Computed values

Formula	Symmetry	Theory	Incompressibility [GPa]
ordered Ta$_{0.5}$Nb$_{0.5}$CuSi$_{2}$	P4mm	PET-OMAD-S (machine-learned potential)	162
GaMoRh$_{6}$	P4/mmm	DFT (PBEsol)	274